Calculations on Ta3CN2 (Amm2) with DFT-r2SCAN yield an a-axis lattice constant of 5.859 angstrom, a cell parameter along the b axis of 9.057 angstrom, a lattice parameter c of 5.281 angstrom, a theoretical density of 13.82 g/cm3, an average nearest-neighbour interatomic distance of 2.089 angstrom and a smallest interatomic separation of 2.039 angstrom.
With PBE+D3(BJ), we obtain for AlNbN2Br2 (Pm) a Hill shear modulus of 23.14 GPa, a VRH Young's modulus of 61.03 GPa and a Poisson's ratio (Hill) of 0.319.
With DFT-PBE, we obtain for Nb_V in V2HfMoO8 (Cmmm) (1 in 4) a density of states within about 0.4 eV of the Fermi energy of 0.376 states/eV per atom, a spin polarization ratio near the Fermi energy of 82.23 %, a M_tot per cell of 8.002 Bohr magnetons and a max. atomic spin moment m_s of 1.589 Bohr magnetons.
Calculations on Ta_Co^0 (site 2 of 2) in TaWCo6 (P-6m2) (24-atom cell, from the pure elements) with PET-OMat-S (machine-learned potential) yield an energy of formation of 1.5 eV.
With DFT-PBE, we obtain for V_Hg^0 in CdHgZnTe3 (P3m1) (24-atom cell) (remark: doubtful) a M_tot per cell of 0.000 Bohr magnetons.
Calculations on the Cd5S2Se2Te(100) surface (I-4m2) (8.6 Å film) with DFT-PBEsol yield an EA of 4.3 eV.
Calculations on a two-dimensional structure of InTeI (P2_1/c) (1 layer) with r2SCAN+D3(BJ) yield a calculated energy gap of 1.7 eV.
Calculations on the (10-10) surface of TiCoSi (P-62m) (5.2 Å film) with DFT-PBEsol yield an average nearest-neighbour interatomic distance of 2.390 angstrom, a film thickness (nucleus to nucleus) of 4.240 angstrom and a smallest interatomic separation of 2.308 angstrom.
With r2SCAN+SOC, we obtain for Sn_W (site 1 of 2) in ordered W0.25Mo0.75N (Cm) (1 in 4) a density of states within about 0.4 eV of the Fermi energy of 0.353 states/eV per atom.
With DFT-HSE06, we obtain for a two-dimensional structure of MnBi2Se2Te2 (R-3m) (2 layers) a max. atomic spin moment m_s of 4.429 Bohr magnetons.
Calculations on A15 Nb3Ga with PW91 yield a density of states within about 0.4 eV of the Fermi energy of 1.308 states/eV per atom.
With DFT-PBEsol, we obtain for Li_Cd in ordered CdSe0.25S0.75 (P-43m) (1 in 16) an a-axis lattice constant of 5.852 angstrom, a ⟨d_NN⟩ (dopant site, 4-fold coordination) of 2.444 angstrom and a change in cell volume per atom of -1.430 %.
Calculations on Li_Au in PtAu (P-6m2) (1 in 18) with DFT-r2SCAN yield a density of states within about 0.4 eV of the Fermi energy of 0.501 states/eV per atom.
With DFT-PBE, we obtain for Ti2MoWGe4Si4 (C2) a density of states within about 0.4 eV of the Fermi energy of 0.384 states/eV per atom.
With DFT-r2SCAN, we obtain for Ti2AlC MAX phase (P6_3/mmc) a density of states within about 0.4 eV of the Fermi energy of 0.361 states/eV per atom.
With DFT (LDA), we obtain for the Mn2PtNi(110) surface (Pmmm) (8.3 Å film) (remark: doubtful) a surface energy of 2.5 J m-2.
Calculations on Ti_Sb in Na3SbSeS3 (R3m) (1 in 4) with DFT-PBE yield a substitution energy E_sub of -2.2 eV.
Calculations on the (11-20) surface of SnSi3C2Ge2 (P3m1) (3.6 Å film) with DFT-PBE yield an EA of 3.9 eV.
With DFT-PBE, we obtain for the bcc niobium(001) surface (9.9 Å film) an average nearest-neighbour interatomic distance of 2.787 angstrom, a film thickness (nucleus to nucleus) of 7.917 angstrom and a smallest interatomic separation of 2.758 angstrom.
With PBEsol+D3(BJ), we obtain for O_N (site 6 of 6) in In2AlN3 (P3m1) (1 in 18) (remark: doubtful: it includes the strain energy of another functional's geometry) a substitution energy E_sub of -1.4 eV.
With DFT (LDA), we obtain for CdHgSTe (P3m1) (remark: without LO-TO splitting) an ω_max(Γ) of 268 1/cm.
With DFT-PBE, we obtain for LaY2LuO6 (Cm) a theoretical density of 6.841 g/cm3, an average nearest-neighbour interatomic distance of 2.254 angstrom, an a-axis lattice constant of 13.44 angstrom, a cell parameter along the b axis of 3.631 angstrom, a lattice parameter c of 6.590 angstrom and a β (conventional cell) of 117.4 deg.
With DFT-r2SCAN, we obtain for V_Pt^0 (site 5 of 7) in Pt7PdGeSi7 (Pm) (32-atom cell, from the pure elements) (remark: doubtful: it includes the strain energy of another functional's geometry) an energy of formation of 1.6 eV.
Experimentally, NaNbO3 (Pbcm) has a band gap of 3.26 eV. With DFT-PBE, we obtain for rhombohedral sodium niobate (R3c) a calculated energy gap of 2.8 eV.
With DFT-PBEsol, we obtain for the niobium phosphide(11-20) surface (P-6m2) (11.5 Å film) an average nearest-neighbour interatomic distance of 2.488 angstrom, a film thickness (nucleus to nucleus) of 9.838 angstrom and a smallest interatomic separation of 2.434 angstrom.
With DFT-r2SCAN, we obtain for the (110) surface of zircon (ZrSiO4) (9.4 Å film) a surface energy of 1.4 J m-2.
With HSEsol, we obtain for WMoSTe3 (P3m1) a calculated widest DOS gap near the Fermi level E_F of 0.650 eV and a calculated energy gap between occupied and unoccupied states of 0.650 eV.
With optB88-vdW, we obtain for WMoS2Te2 (Pmn2_1) a calculated energy gap between occupied and unoccupied states of 0.058 eV.
With DFT-PBE, we obtain for V_O^0 (site 7 of 7) in La2Ti2SiO9 (C2/m) (28-atom cell, from the pure elements) (remark: doubtful: it includes the strain energy of another functional's geometry) an energy of formation of 5.6 eV.
Calculations on Fe_Mo in MoVS4 (P-6m2) (1 in 4) with MACE-MPA-0 (machine-learned potential) (remark: doubtful: it includes the strain energy of another functional's geometry) yield a substitution energy E_sub of 2.3 eV.
Calculations on ZrAg5Sn2 (Pmm2) with DFT-r2SCAN yield a density of states within about 0.4 eV of the Fermi energy of 0.389 states/eV per atom.
With r2SCAN+rVV10, we obtain for CrAlO2Cl2 (Pmm2) a volume of 15 Å3/atom.